formula	system	theory	remark	result
bare Ta(110)	C atom (in C2H5S; bonded to 2 H, C and S) of reacted EtSH (split into C2H5S (on Ta) and H (on Ta)), coverage 0.81 per nm²	r2SCAN ΔSCF on r2SCAN+rVV10 geometries	its lab check passed, but had no case like this; other products may be lower	BE(C 1s) relative to the Fermi edge with single-line experimental calibration 285.00 eV
gaseous N,N'-di-tert-butylacetamidine (HtBu-amd)	C atom (bonded to 2 N and C), single molecule in vacuum	PBEsol ΔSCF on r2SCAN+rVV10 geometries	-	C 1s binding energy (referenced to the vacuum level, calibrated to one measured line) 291.87 eV; C 1s core-level shift with respect to C bound to 4 H atoms in gaseous CH4 1.03 eV
monoclinic-phase HfO2(001) capacitor with TaC(001) electrodes	mean line of the regular C atoms inside the electrode in a stack	LAK ΔSCF on r2SCAN geometries	one small model of the interface	C 1s XPS peak position in binding energy (EF = 0, calibrated to one measured peak) 283.03 eV
bare Rh(111)	C atom (bonded to O and 2 C, and to Rh of the surface; C-O 1.36 Å, C-C 1.47 to 1.51 Å, C-surface Rh 2.16 Å) of intact adsorbed acetylacetone (enol), coverage 1.01 per nm²	r2SCAN ΔSCF on r2SCAN+rVV10 geometries	its lab check passed, but had no case like this	BE(C 1s) relative to the Fermi edge with single-line experimental calibration 285.15 eV
clean Si-Co-Si trilayer-terminated CoSi2(111)	C atom (in C2H6ClSi; bonded to 3 H and Si; one of 2 alike) of reacted SiMe2Cl2 (split into C2H6ClSi (on Co) and Cl (on Co and Si)), adsorbed at a surface density of 0.91 × 10¹⁴ per cm²	RPBE ΔSCF on r2SCAN+rVV10 geometries	its lab check passed, but had no case like this; other products may be lower	BE(C 1s) relative to the Fermi edge with single-line experimental calibration 283.16 eV
gaseous tert-butanol (tBuOH)	C atom (bonded to O and 3 C), single molecule in vacuum	RPBE ΔSCF on r2SCAN+rVV10 geometries	-	C 1s binding energy (referenced to the vacuum level, calibrated to one measured line) 292.13 eV; C 1s core-level shift with respect to C bound to 4 H atoms in gaseous CH4 1.29 eV
bare Cu(111) slab	C atom (bonded to 2 O and C) of intact adsorbed acetic acid, adsorbed at a surface density of 1.14 × 10¹⁴ per cm²	r2SCAN ΔSCF on r2SCAN+rVV10 geometries	-	BE(C 1s) relative to the Fermi edge with single-line experimental calibration 287.87 eV
α-cristobalite SiO2(101) with 4.9 single silanols per nm²	C atom (in C12H15Hf; bonded to 3 H and C; one of 2 alike) of the adsorbed product of the step O-Hf(MeCp)2(OMe)* → O-HfH(MeCp)2* + H2C=O (earlier: Hf(MeCp)2Me(OMe) binds at O-H and loses Me as CH4), coverage 0.61 per nm²	PBEsol ΔSCF on r2SCAN+rVV10 geometries	its lab check passed, but had no case like this; the product may have lower forms	C 1s binding energy (referenced to the vacuum level of the adsorbate-free surface, calibrated to one measured line) 290.58 eV
O-terminated TiN(111) (1 ML of O on the sites of the next N layer, with H on one third of the O atoms)	C atom (bonded to 3 H and C; one of 3 alike) of intact adsorbed GaEt3, adsorbed at a surface density of 1.08 × 10¹⁴ per cm²	PBEsol ΔSCF on r2SCAN+rVV10 geometries	its lab check passed, but had no case like this; an idealized termination; the hole is probably overscreened in this small cell	BE(C 1s) relative to the Fermi edge with single-line experimental calibration 284.97 eV
pristine NiAl(110)	C atom (bonded to 2 Ni and 3 Al of the surface) of reacted CF (split into C (on Al and Ni) and F (on Al)), adsorbed at a surface density of 1.08 × 10¹⁴ per cm²	PBEsol ΔSCF on r2SCAN+rVV10 geometries	its lab check passed, but had no case like this; other products may be lower	BE(C 1s) relative to the Fermi edge with single-line experimental calibration 282.82 eV
Si(100)-(2×1):H with H–Si–Si–H dimers	C atom (in C5H9O2; bonded to 2 C and O) of reacted acetylacetone (enol) (turned into C5H9O2 (with H from the slab, on Si)), adsorbed at a surface density of 0.85 × 10¹⁴ per cm²	HSE06 ΔSCF on r2SCAN+rVV10 geometries	other products may be lower	C 1s binding energy (referenced to the vacuum level of the adsorbate-free surface, calibrated to one measured line) 290.71 eV
bixbyite-phase In2O3(111) after hydroxylation, with 3.4 OH/nm² in bridging positions	C atom (in C2H5S; bonded to 2 H, C and S) of the adsorbed product of the step OH* + EtSH → SEt* + H2O, adsorbed at a surface density of 0.56 × 10¹⁴ per cm²	PBEsol ΔSCF on r2SCAN+rVV10 geometries	its lab check passed, but had no case like this; the product may have lower forms	C 1s binding energy (referenced to the vacuum level of the adsorbate-free surface, calibrated to one measured line) 289.63 eV
bare Mo(110) slab	C atom (bonded to H, 2 C and Ru; one of 5 alike) of intact adsorbed RuCpEt(CO)2, adsorbed at a surface density of 0.89 × 10¹⁴ per cm²	r2SCAN ΔSCF on r2SCAN+rVV10 geometries	its lab check passed, but had no case like this	BE(C 1s) relative to the Fermi edge with single-line experimental calibration 284.78 eV
bare C54-TiSi2(001)	C atom (bonded to 3 H and Si; one of 3 alike) of intact adsorbed SiHMe3, coverage 0.64 per nm²	r2SCAN ΔSCF on r2SCAN+rVV10 geometries	its lab check passed, but had no case like this; the thin slab distorts; the surface is metastable, as it has a lower form; at best metastable, as a reacted form is lower; the hole is probably overscreened in this small cell	BE(C 1s) relative to the Fermi edge with single-line experimental calibration 285.03 eV
gaseous pyrrolidine	C atom (bonded to 2 H and 2 C; one of 2 alike), isolated molecule	PBEsol ΔSCF on r2SCAN+rVV10 geometries	-	C 1s binding energy (referenced to the vacuum level, calibrated to one measured line) 290.53 eV; C 1s core-level shift with respect to C bound to 4 H atoms in gaseous CH4 -0.31 eV
AlN(0001) with 75% NH2 and 25% NH3 on the top-layer Al sites	C atom (bonded to 3 H and Al; one of 3 alike) of intact adsorbed AlMe3, adsorbed at a surface density of 1.00 × 10¹⁴ per cm²	PBEsol ΔSCF on r2SCAN+rVV10 geometries	its lab check passed, but had no case like this; the slab has an unscreened polarization field; the slab's own field lowers the top's lines by roughly 0.55 eV against the substrate's	C 1s binding energy (referenced to the vacuum level of the adsorbate-free surface, calibrated to one measured line) 287.12 eV
gaseous (1,5-cyclooctadiene)(ethylcyclopentadienyl)iridium (Ir(EtCp)(cod))	C atom (bonded to H, 2 C and Ir; C-C 1.44 to 1.53 Å, C-Ir 2.11 Å; one of 4 alike), isolated molecule	RPBE ΔSCF on r2SCAN+rVV10 geometries	its lab check passed, but lacked some of these elements	C 1s binding energy (referenced to the vacuum level, calibrated to one measured line) 289.26 eV; C 1s core-level shift with respect to C bound to 4 H atoms in gaseous CH4 -1.58 eV
amorphous InGaZnO4 with 6.9 OH per nm²	C atom (in C6H15O3Si; bonded to 2 H, O and C; C-O 1.44 Å, C-C 1.52 Å) of the adsorbed product of the step O-H* + Si(OEt)4 → O-Si(OEt)3* + EtOH, coverage 0.86 per nm²	HSE06 ΔSCF on r2SCAN+rVV10 geometries	its lab check passed, but had no case like this; one small patch, and a learned potential made the glass; the surface is metastable, as it has a lower form; the product may have lower forms	C 1s binding energy (referenced to the vacuum level of the adsorbate-free surface, calibrated to one measured line) 291.17 eV
β-Si3N4(0001) (6.0 NH2/nm², 6.0 NH/nm²)	C atom (in C4H8O; bonded to H, O and C, and to N of the surface) of reacted butanal (turned into C4H10NO (with NH2 from the slab, on Si)), adsorbed at a surface density of 0.67 × 10¹⁴ per cm²	HSE06 ΔSCF on r2SCAN+rVV10 geometries	its lab check passed, but had no case like this; other products may be lower	C 1s binding energy (referenced to the vacuum level of the adsorbate-free surface, calibrated to one measured line) 291.50 eV
bare Ru(0001)	C atom (in C9H15Pt; bonded to H, 2 C and Pt, and to Ru of the surface; C-C 1.46 to 1.48 Å, C-Pt 2.42 Å, C-surface Ru 2.24 Å; one of 2 alike) of the adsorbed product of the step Pt(MeCp)Me3 → C9H15Pt* + H* (Pt(MeCp)Me3 dissociates at a C-H bond of the ring's methyl), coverage 0.99 per nm²	RPBE ΔSCF on r2SCAN+rVV10 geometries	its lab check passed, but had no case like this; the product may have lower forms	BE(C 1s) relative to the Fermi edge with single-line experimental calibration 284.67 eV
OH-terminated amorphous Al2O3 (7.2 OH nm⁻²)	C atom (bonded to H and 2 N; one of 2 alike) of intact adsorbed 1,2,4-triazole, adsorbed at a surface density of 0.90 × 10¹⁴ per cm²	HSE06 ΔSCF on r2SCAN+rVV10 geometries	one small patch, and a learned potential made the glass; the surface is metastable, as it has a lower form; less sure, as electrons probably drifted into a level that the hole pulls down	C 1s binding energy (referenced to the vacuum level of the adsorbate-free surface, calibrated to one measured line) 292.26 eV
hydroxylated monoclinic HfO2(-111), with 2.3 terminal OH and 2.3 bridging OH per nm²	C atom (in C8H8O2Ru; bonded to H, 2 C and Ru; one of 4 alike) of the adsorbed product of the step Ru(chd)(CO)3 → Ru(chd)(CO)2* + CO (chd = 1,3-cyclohexadiene), coverage 0.76 per nm²	r2SCAN ΔSCF on r2SCAN+rVV10 geometries	its lab check passed, but had no case like this; the product may have lower forms	C 1s binding energy (referenced to the vacuum level of the adsorbate-free surface, calibrated to one measured line) 289.31 eV
gaseous tris(dimethylamido)indium (In(NMe2)3)	C atom (bonded to 3 H and N; one of 6 alike), single molecule in vacuum	PBEsol ΔSCF on r2SCAN+rVV10 geometries	its lab check passed, but lacked some of these elements	C 1s binding energy (referenced to the vacuum level, calibrated to one measured line) 290.93 eV; C 1s core-level shift with respect to C bound to 4 H atoms in gaseous CH4 0.09 eV
gaseous ethylbenzene (PhEt)	C atom (bonded to H and 2 C; the 3rd highest in binding energy of 3 such; one of 2 alike), single molecule in vacuum	HSE06 ΔSCF on r2SCAN+rVV10 geometries	-	C 1s binding energy (referenced to the vacuum level, calibrated to one measured line) 290.03 eV; C 1s core-level shift with respect to C bound to 4 H atoms in gaseous CH4 -0.81 eV